Calculated properties

* indium monoarsenide (F$\bar{4}$3m, no. 216), C on As's site at the intrinsic stacking fault on (111), charge q = -1, vs. the same site in the bulk on the polar fault's lower-energy side: r2SCAN (VASP) (remark: not checked against measurements; uncertain by about 0.005 eV from the potential step across the fault) site energy at 0.4 Å from the fault center toward the anion face (hexagonal stacking) 0.042 eV, segregation energy in a hexagonally stacked layer 3.1 Å from the fault centre towards the cation face 0.044 eV, relative defect energy ΔE at a cubic (k) site 4.0 Å from the fault mid-plane towards the anion-polar face 0.011 eV, relative defect energy ΔE at a cubic (k) site 11.1 Å from the fault mid-plane towards the anion-polar face 0.001 eV
* aluminium nitride (P6$_3$mc, no. 186), Mg on Al's site at the I1 stacking fault on (0001), charge q = -1, vs. the same site in the bulk on the polar fault's lower-energy side: PBEsol on rescaled r2SCAN geometries (VASP) (remark: not checked against measurements; uncertain by about 0.01 eV from the potential step across the fault) relative defect energy ΔE at a cubic (k) site 1.0 Å from the fault mid-plane towards the anion-polar face 0.198 eV, segregation energy in a hexagonally stacked layer 1.6 Å from the fault centre towards the cation face 0.074 eV, segregation energy in a hexagonally stacked layer 4.0 Å from the fault centre towards the cation face 0.000 eV
* indium monophosphide (F$\bar{4}$3m, no. 216), O on P's site at the intrinsic stacking fault on (111), charge q = +1, vs. the same site in the bulk on the polar fault's lower-energy side: r2SCAN (VASP) (remark: not checked against measurements; uncertain by about 0.005 eV from the potential step across the fault) site energy at 0.4 Å from the fault center toward the anion face (hexagonal stacking) 0.006 eV, segregation energy in a hexagonally stacked layer 3.0 Å from the fault centre towards the cation face -0.014 eV, relative defect energy ΔE at a cubic (k) site 3.9 Å from the fault mid-plane towards the anion-polar face 0.040 eV, relative defect energy ΔE at a cubic (k) site 10.7 Å from the fault mid-plane towards the anion-polar face 0.034 eV
* indium monoantimonide (F$\bar{4}$3m, no. 216), Sn on In's site at the intrinsic stacking fault on (111), charge q = +1, vs. the same site in the bulk on the polar fault's lower-energy side: HSE06 on r2SCAN geometries (VASP) (remark: not checked against measurements; uncertain by about 0.005 eV from the potential step across the fault) segregation energy in a hexagonally stacked layer 0.5 Å from the fault centre towards the cation face -0.002 eV, site energy at 3.3 Å from the fault center toward the anion face (hexagonal stacking) 0.009 eV
* gallium monoarsenide (F$\bar{4}$3m, no. 216), Ge on As's site at the intrinsic stacking fault on (111), charge q = -1, vs. the same site in the bulk on the polar fault's lower-energy side: r2SCAN (VASP) (remark: not checked against measurements; uncertain by about 0.005 eV from the potential step across the fault) site energy at 0.4 Å from the fault center toward the anion face (hexagonal stacking) 0.020 eV, segregation energy in a hexagonally stacked layer 2.9 Å from the fault centre towards the cation face 0.013 eV, relative defect energy ΔE at a cubic (k) site 3.7 Å from the fault mid-plane towards the anion-polar face 0.008 eV, relative defect energy ΔE at a cubic (k) site 10.2 Å from the fault mid-plane towards the anion-polar face 0.000 eV
* Ge (Fd-3m), Sn on Ge's site at the intrinsic stacking fault on (111), charge 0, relative to its site in the bulk: HSE06 on r2SCAN geometries (VASP) (remark: not checked against measurements) site energy at 0.4 Å from the fault center (hexagonal stacking) -0.043 eV, site energy at 2.9 Å from the fault center (hexagonal stacking) -0.029 eV
* elemental silicon (Fd$\bar{3}$m, no. 227), Al on Si's site at the extrinsic stacking fault on (111), q = -1, with respect to the same defect in the bulk: HSE06 on r2SCAN geometries (VASP) (remark: not checked against measurements) site energy at 1.2 Å from the fault center (cubic stacking) -0.023 eV, site energy at 2.0 Å from the fault center (hexagonal stacking) -0.028 eV, site energy at 4.3 Å from the fault center (hexagonal stacking) -0.030 eV
* carborundum (P6$_3$mc, no. 186), Sn on Si's site at the stacking fault (4,1) on (0001), 4H host, Zhdanov sequence running toward the Si-terminated surface, 0 charge state, energy zero at its bulk hexagonal site: PBEsol on rescaled r2SCAN geometries (VASP) (remark: not checked against measurements) site energy at 0.3 Å from the fault center toward the cation face (cubic stacking) 0.041 eV, relative defect energy ΔE at a cubic (k) site 2.2 Å from the fault mid-plane towards the anion-polar face 0.039 eV, segregation energy in a hexagonally stacked layer 2.8 Å from the fault centre towards the cation face -0.001 eV
* gallium monophosphide (F$\bar{4}$3m, no. 216), B on Ga's site at the antiphase boundary on (110), after lateral translation from the ideal structure, q = 0, ΔE = E(defect at fault) − E(defect in bulk): PBEsol on rescaled r2SCAN geometries (VASP) (remark: not checked against measurements; the reference site may not be converged) site energy at 0.9 Å from the fault center with 3 P and 1 Ga neighbors -0.131 eV, site energy at 2.9 Å from the fault center with 4 P neighbors 0.166 eV
* scandium trialuminide (Pm$\bar{3}$m, no. 221), Ni on Al's site at the antiphase boundary on (111), shift vector (1/2)[1$\bar{1}$0], taking its bulk site as zero: RPBE on rescaled r2SCAN geometries (VASP) (remark: not checked against measurements) site energy at 1.1 Å from the fault center with 8 Al and 4 Sc neighbors 0.277 eV, site energy at 1.1 Å from the fault center with 9 Al and 3 Sc neighbors 0.111 eV
* elemental ruthenium (Fm$\bar{3}$m, no. 225), Ag on Ru's site at the intrinsic stacking fault on (111), with respect to the same site in the bulk: r2SCAN (VASP) (remark: not checked against measurements; the reference site may not be converged) site energy at 1.1 Å from the fault center (hexagonal stacking) 0.616 eV, site energy at 3.2 Å from the fault center (cubic stacking) 0.121 eV, site energy at 5.4 Å from the fault center (cubic stacking) -0.084 eV, site energy at 9.8 Å from the fault center (cubic stacking) -0.032 eV
* BAs (F-43m), Sn on As's site at the coherent twin boundary on (111), a rotation twin, charge -1, relative to its site in the bulk on the polar fault's lower-energy side: HSE06 on r2SCAN geometries (VASP) (remark: not checked against measurements; uncertain by about 0.005 eV from the potential step across the fault) segregation energy in a hexagonally stacked layer 1.1 Å from the fault centre towards the cation face -0.085 eV, relative defect energy ΔE at a cubic (k) site 1.7 Å from the fault mid-plane towards the anion-polar face -0.010 eV
* metallic silver (Fm$\bar{3}$m, no. 225), Au on Ag's site at the intrinsic stacking fault on (111), with respect to the same site in the bulk: PBEsol on rescaled r2SCAN geometries (VASP) (remark: not checked against measurements) site energy at 1.2 Å from the fault center (hexagonal stacking) 0.004 eV, site energy at 3.6 Å from the fault center (cubic stacking) 0.000 eV, site energy at 5.9 Å from the fault center (cubic stacking) -0.001 eV
* gold (Fm$\bar{3}$m, no. 225), Hf on Au's site at the intrinsic stacking fault on (111), with respect to the same site in the bulk: r2SCAN (VASP) (remark: not checked against measurements) site energy at 1.2 Å from the fault center (hexagonal stacking) 0.036 eV, site energy at 3.6 Å from the fault center (cubic stacking) 0.001 eV, site energy at 6.0 Å from the fault center (cubic stacking) 0.007 eV, site energy at 10.7 Å from the fault center (cubic stacking) 0.004 eV
* aluminium (Fm$\bar{3}$m, no. 225), Pd on Al's site at the coherent twin boundary on (111), with respect to the same site in the bulk: PBEsol on rescaled r2SCAN geometries (VASP) (remark: not checked against measurements) site energy at 0.0 Å from the fault center (hexagonal stacking) 0.017 eV, site energy at 2.3 Å from the fault center (cubic stacking) 0.084 eV, site energy at 4.6 Å from the fault center (cubic stacking) -0.021 eV